Calculations on the etch step CHF3(g) → CHF2 (on 1 O and 1 Ru) + F (on 1 Ru) (CHF3 breaking its C-F bond) on adsorbate-free RuO2(110) (1.18 nm² cell) with r²SCAN+rVV10 (remark: r2SCAN+rVV10's magnetism here may be an artefact) yield a r(F-C) at the TS, bond broken of 2.25 Å and a lower bound on the magnitude of the transition-state imaginary frequency of 311 cm^-1.